Simulation summary

With r²SCAN, we obtain for NbZnGa (Amm2) a Fermi-level density of states of 0.23 per eV per atom.